Computed values

Calculations on the (001) surface of Ti2Al [Pnma] (12.6 Å film) with hybrid DFT (HSE06) (remark: doubtful: it includes the strain energy of another functional's geometry) yield a surface energy of 2.1 J/m^2. With r2SCAN+rVV10, we obtain for the (001) surface plane of Sc₂FeC₂ (scandium iron carbide) [No. 12] (slab thickness = 10.8 Å) (remark: doubtful: it includes the strain energy of another functional's geometry) a surface energy of 2.4 J/m^2. Calculations on the (100) surface plane of CsRbOsO₄ (cesium rubidium osmium oxide) [No. 82] (slab thickness = 13.2 Å) with HSEsol+SOC (remark: doubtful: it includes the strain energy of another functional's geometry) yield a surface energy of 0.2 J/m^2. Calculations on Mg₂Cd₃SeTe₄(112̄0) surface [No. 160] (slab thickness = 4.5 Å) with DFT-LDA (remark: doubtful: it includes the strain energy of another functional's geometry) yield a surface energy of 0.4 J/m^2. Calculations on the (010) surface plane of Y₃Sc₂AlN₆ (yttrium scandium aluminum nitride) [No. 12] (slab thickness = 4.9 Å) with r2SCAN+rVV10 yield a surface energy of 3.0 J/m^2. Calculations on Pb₄GeSe₅(100) surface [No. 79] (slab thickness = 9.5 Å) with DFT (r2SCAN) yield a surface energy of 0.3 J/m^2. Calculations on the (110) surface plane of Cr-Ni-Zn compound CrNi₅Zn₄ [No. 123] (slab thickness = 5.5 Å) with HSEsol (remark: doubtful: it includes the strain energy of another functional's geometry) yield a surface energy of 1.4 J/m^2. Calculations on the (10-10) surface of YRhIn [P-62m] (12.8 Å film) with DFT (PBEsol) yield a surface energy of 1.4 J/m^2.